Crystal; Case; Functional; Remark; Result
W at the Σ13 (314̄0)[0001] STGB in hcp Ru; one solute per 0.83 nm² of boundary area; DFT-r2SCAN; "only its sign was checked against measurements; the host has moments that may be an artifact"; "Rice-Wang change in the work of separation per solute atom (negative if embrittling) (solute left where the cleavage finds it) 0.55 eV; change in the work of separation per area (solute left where the cleavage finds it) 0.11 J/m²"
Al at the coherent Cu(111)–2 ML h-BN interface; solute coverage 1 atom per 0.66 nm², 1:1 coincidence cell, 0° rotation, BN strained 0.7% and 0.7%; rev-vdW-DF2; "the same calculation in r2SCAN missed its lab check; an idealized interface, with no sites tried inside the BN"; Rice-Wang change in the work of separation per solute atom (negative if embrittling) (solute on the Cu fracture surface) -0.06 eV
interstitial F at the Σ3 (112)[1-10] symmetric tilt grain boundary in CsCl-type IrAl; one solute atom per 0.88 nm²; DFT-PBEsol; not checked against measurements; Rice-Wang change in the work of separation per solute atom (negative if embrittling) (solute at its most stable site on either fracture surface) -3.69 eV
O at the (10-11)[1-210] symmetric tilt grain boundary in hcp Ti; one solute atom per 0.78 nm²; DFT-PBEsol; "only its sign in r2SCAN was checked against measurements; the host has moments that may be an artifact"; Rice-Wang change in the work of separation per solute atom (negative if embrittling) (solute left where the cleavage finds it) -0.25 eV
Cl substituting for Si at the coincidence interface of tetragonal MoSi2(110) with Ta-terminated WC-type TaN(0001); one solute atom per 0.71 nm², matched at 4:9 surface cells, rotated by 0.1°, TaN strained by 2.8% and 2.5%; DFT-r2SCAN; "this method missed its lab check; an idealized interface, with no sites tried inside the TaN; the host has moments that may be an artifact; the conductor would break within itself first"; "Rice-Wang change in the work of separation per solute atom (negative if embrittling) (solute on the TaN fracture surface) -5.18 eV; change in the work of separation per area (solute on the TaN fracture surface) -1.17 J/m²"
Mo at the Σ9 (114)[1-10] symmetric tilt grain boundary in bcc W; one solute atom per 0.85 nm²; DFT-PBEsol; only its sign in r2SCAN was checked against measurements; Rice-Wang change in the work of separation per solute atom (negative if embrittling) (solute at its most stable site on either fracture surface) -0.30 eV
Nb at the symmetric Σ17 [001] tilt grain boundary with (530) boundary plane in bcc Mo; one solute per 0.87 nm² of boundary area; DFT-r2SCAN; only its sign was checked against measurements; "Rice-Wang change in the work of separation per solute atom (negative if embrittling) (solute at its most stable site on either fracture surface) 0.01 eV; change in the work of separation per area (solute at its most stable site on either fracture surface) 0.00 J/m²"
W_Al at the Σ3 (111)[11̄0] STGB in CsCl-type NiAl; one solute per 0.57 nm² of boundary area; RPBE; not checked against measurements; Rice-Wang change in the work of separation per solute atom (negative if embrittling) (solute at its most stable site on either fracture surface) 0.01 eV
Mo_Rh at the Σ3 (111)[11̄0] STGB in CsCl-type RhAl; one solute per 0.61 nm² of boundary area; DFT-PBEsol; "not checked against measurements; the fracture surfaces are metastable"; Rice-Wang change in the work of separation per solute atom (negative if embrittling) (solute at its most stable site on either fracture surface) 0.93 eV
Ta substituting for Al at the Σ5 (210)[001] symmetric tilt grain boundary in L12 Al3Sc; one solute atom per 1.12 nm²; RPBE; not checked against measurements; Rice-Wang change in the work of separation per solute atom (negative if embrittling) (solute at its most stable site on either fracture surface) 0.32 eV
interstitial O at the (114)[1-10] symmetric tilt grain boundary in C11b WSi2; one solute atom per 0.82 nm²; DFT-r2SCAN; not checked against measurements; "Rice-Wang change in the work of separation per solute atom (negative if embrittling) (solute at its most stable site on either fracture surface) -2.09 eV; change in the work of separation per area (solute at its most stable site on either fracture surface) -0.41 J/m²; free-surface segregation energy from an interstitial site in bulk WSi2 (negative if bound) (solute at its most stable site on either fracture surface) -5.05 eV"
H solute atom at the [001] symmetric tilt Σ5 (210) grain boundary in face-centred cubic Cu; one solute per 0.86 nm² of boundary area; RPBE; only its sign in r2SCAN was checked against measurements; Rice-Wang change in the work of separation per solute atom (negative if embrittling) (solute at its most stable site on either fracture surface) -0.37 eV
Mo at the Σ11 (113)[1-10] symmetric tilt grain boundary in fcc Ir; one solute atom per 0.86 nm²; DFT-r2SCAN; only its sign was checked against measurements; "Rice-Wang change in the work of separation per solute atom (negative if embrittling) (solute at its most stable site on either fracture surface) 0.05 eV; change in the work of separation per area (solute at its most stable site on either fracture surface) 0.01 J/m²"
N impurity at the coincidence-matched Cu(111)/Ta(110) (bcc) heterointerface; 1 solute per 0.78 nm², 14:10 surface unit cell match, twist angle 10.2°, Ta strain 3.1% and -2.7%; DFT-PBEsol; "the same calculation in r2SCAN missed its lab check; an idealized interface, with no sites tried inside the Ta; the conductor would break within itself first"; Rice-Wang change in the work of separation per solute atom (negative if embrittling) (solute on the Ta fracture surface) -0.64 eV
Ta at the coincidence interface of Mo(110) with N-terminated TiN(111); one solute atom per 0.98 nm², matched at 14:13 surface cells, rotated by 0.8°, TiN strained by 0.2% and -2.7%; RPBE; "the same calculation in r2SCAN missed its lab check; an idealized interface, with no sites tried inside the TiN; the fracture surfaces are metastable"; Rice-Wang change in the work of separation per solute atom (negative if embrittling) (solute on the TiN fracture surface) -1.34 eV
bismuth at the coincidence-lattice interface of copper (111) with the tantalum-terminated (0001) face of WC-type TaN; solute coverage 1 atom per 0.66 nm², 4:3 coincidence cell, 30° rotation, TaN strained -0.6% and -0.6%; DFT-r2SCAN; "this method missed its lab check; an idealized interface, with no sites tried inside the TaN; the host has moments that may be an artifact; the conductor would break within itself first"; "Rice-Wang change in the work of separation per solute atom (negative if embrittling) (solute on the TaN fracture surface) -3.83 eV; change in the work of separation per area (solute on the TaN fracture surface) -0.92 J/m²"
interstitial N at the (103)[010] symmetric tilt grain boundary in C11b MoSi₂; one solute per 0.99 nm² of boundary area; DFT-r2SCAN; not checked against measurements; "Rice-Wang change in the work of separation per solute atom (negative if embrittling) (solute at its most stable site on either fracture surface) -2.75 eV; change in the work of separation per area (solute at its most stable site on either fracture surface) -0.44 J/m²; free-surface segregation energy from an interstitial site in bulk MoSi2 (negative if bound) (solute at its most stable site on either fracture surface) -4.13 eV"
Al(Si) Σ11 (113)/[11̄0] symmetric tilt grain boundary, fcc Al host with Si at the boundary; one solute per 0.93 nm² of boundary area; DFT-r2SCAN; only its sign was checked against measurements; "Rice-Wang change in the work of separation per solute atom (negative if embrittling) (solute left where the cleavage finds it) -0.23 eV; change in the work of separation per area (solute left where the cleavage finds it) -0.04 J/m²"
Cl substituting for Al at the coincidence interface of Al3Sc(111) with Ta-terminated WC-type TaN(0001); one solute atom per 0.87 nm², matched at 1:4 surface cells, rotated by 0°, TaN strained by -1.6% and -1.6%; RPBE; "the same calculation in r2SCAN missed its lab check; an idealized interface, with no sites tried inside the TaN; the conductor would break within itself first"; Rice-Wang change in the work of separation per solute atom (negative if embrittling) (solute on the Al3Sc fracture surface) -2.73 eV
Au-segregated Cu(111)/Ru(0001) coincidence interface; 1 solute per 0.72 nm², 13:12 surface unit cell match, twist angle 16.1°, Ru strain -2.7% and -2.7%; DFT-r2SCAN; "this method missed its lab check; an idealized interface, with no sites tried inside the Ru; the conductor would break within itself first"; "Rice-Wang change in the work of separation per solute atom (negative if embrittling) (solute on the Ru fracture surface) 0.11 eV; change in the work of separation per area (solute on the Ru fracture surface) 0.02 J/m²"
aluminum at the coincidence-lattice interface of iridium (111) with the nitrogen-terminated (111) face of TiN; solute coverage 1 atom per 1.02 nm², 16:13 coincidence cell, 13.9° rotation, TiN strained 0.8% and 0.8%; RPBE; "the same calculation in r2SCAN missed its lab check; an idealized interface, with no sites tried inside the TiN"; Rice-Wang change in the work of separation per solute atom (negative if embrittling) (solute on the Ir fracture surface) 0.25 eV
Si in place of an interfacial Sc atom in the Al₃Sc(111)/Ti(0001) coincidence cell; 1 solute per 0.87 nm², 1:4 surface unit cell match, twist angle 0°, Ti strain -1.6% and -1.6%; DFT-PBEsol; "the same calculation in r2SCAN missed its lab check; an idealized interface, with no sites tried inside the Ti; the conductor would break within itself first"; Rice-Wang change in the work of separation per solute atom (negative if embrittling) (solute on the Al3Sc fracture surface) 0.99 eV
interstitial F at the Σ5 (310)[001] symmetric tilt grain boundary in fluorite CoSi2; one solute atom per 0.89 nm²; RPBE; "not checked against measurements; the fracture surfaces are metastable; the host has moments that may be an artifact"; Rice-Wang change in the work of separation per solute atom (negative if embrittling) (solute left where the cleavage finds it) -2.35 eV
S at the Cu(111)/Ta₂N(0001) coincidence interface (trigonal Ta₂N, Ta-terminated); solute coverage 1 atom per 0.72 nm², 13:9 coincidence cell, 13.9° rotation, Ta₂N strained -1.2% and -1.2%; DFT-PBEsol; "the same calculation in r2SCAN missed its lab check; an idealized interface, with no sites tried inside the Ta2N; the conductor would break within itself first"; Rice-Wang change in the work of separation per solute atom (negative if embrittling) (solute on the Ta2N fracture surface) -3.41 eV
As on the Si site at the Si-terminated CoSi₂(111)/Si-terminated 3C-SiC(111) coincidence interface; solute coverage 1 atom per 1.10 nm², 9:13 coincidence cell, 13.9° rotation, SiC strained 1.5% and 1.5%; DFT-PBEsol; "the same calculation in r2SCAN missed its lab check; an idealized interface, with no sites tried inside the SiC; includes a transfer of charge that parted faces wouldn't have"; Rice-Wang change in the work of separation per solute atom (negative if embrittling) (solute on the SiC fracture surface) -0.72 eV
thorium at the coincidence-lattice interface of iridium (111) with the oxygen-terminated (0001) face of α-quartz SiO₂; solute coverage 1 atom per 0.83 nm², 13:4 coincidence cell, 13.9° rotation, SiO₂ strained -0.4% and -0.4%; DFT-r2SCAN; "this method missed its lab check; an idealized interface, with no sites tried inside the SiO2; the partner has distorted; the fracture surfaces are metastable; the bare oxygen-rich face may have a lower form"; "Rice-Wang change in the work of separation per solute atom (negative if embrittling) (solute on the Ir fracture surface) 3.43 eV; change in the work of separation per area (solute on the Ir fracture surface) 0.66 J/m²"
interfacial O at coincident Ru(0001)/3C-SiC(111) (Si-terminated); solute coverage 1 atom per 0.76 nm², 4:3 coincidence cell, 30° rotation, SiC strained 1.4% and 1.4%; DFT-PBEsol; "the same calculation in r2SCAN missed its lab check; an idealized interface, with no sites tried inside the SiC"; Rice-Wang change in the work of separation per solute atom (negative if embrittling) (solute on the Ru fracture surface) -1.84 eV
B atom at the coherent Ir/Ru interface with Ir(111) ∥ Ru(0001); 1 solute per 0.77 nm², 1:1 surface unit cell match, twist angle 0°, Ru strain 0.5% and 0.5%; DFT-r2SCAN; "this method missed its lab check; an idealized interface, with no sites tried inside the Ru; the conductor would break within itself first"; "Rice-Wang change in the work of separation per solute atom (negative if embrittling) (solute on the Ir fracture surface) -1.11 eV; change in the work of separation per area (solute on the Ir fracture surface) -0.23 J/m²"
interstitial C segregated to the B20 CoSi(001)/TiN(111) interface with N termination of the TiN; solute coverage 1 atom per 1.15 nm², 6:15 coincidence cell, 0° rotation, TiN strained 1.5% and -2.4%; DFT-PBEsol; "the same calculation in r2SCAN missed its lab check; an idealized interface, with no sites tried inside the TiN; the interface was relaxed in a higher electronic state"; Rice-Wang change in the work of separation per solute atom (negative if embrittling) (solute on the TiN fracture surface) -0.77 eV
interstitial F at the coincidence interface of tetragonal MoSi2(110) with Si-terminated 3C-SiC(111); one solute atom per 0.71 nm², matched at 4:9 surface cells, rotated by 0.1°, SiC strained by -2% and -2.3%; RPBE; "the same calculation in r2SCAN missed its lab check; an idealized interface, with no sites tried inside the SiC"; Rice-Wang change in the work of separation per solute atom (negative if embrittling) (solute on the MoSi2 fracture surface) -1.93 eV
tin at the coincidence-lattice interface of rhodium (111) with the oxygen-terminated (0001) face of α-quartz SiO₂; solute coverage 1 atom per 0.81 nm², 13:4 coincidence cell, 13.9° rotation, SiO₂ strained -1.5% and -1.5%; DFT-PBEsol; "the same calculation in r2SCAN missed its lab check; an idealized interface, with no sites tried inside the SiO2; the fracture surfaces are metastable; the bare oxygen-rich face may have a lower form"; Rice-Wang change in the work of separation per solute atom (negative if embrittling) (solute on the Rh fracture surface) -1.48 eV
Cl substituting for Mo at the coincidence interface of tetragonal MoSi2(110) with Ti(0001); 1 solute per 0.71 nm², 4:9 surface unit cell match, twist angle 0.1°, Ti strain 2.8% and 2.5%; DFT-r2SCAN; "this method missed its lab check; an idealized interface, with no sites tried inside the Ti; the conductor would break within itself first"; "Rice-Wang change in the work of separation per solute atom (negative if embrittling) (solute on the MoSi2 fracture surface) -2.27 eV; change in the work of separation per area (solute on the MoSi2 fracture surface) -0.51 J/m²"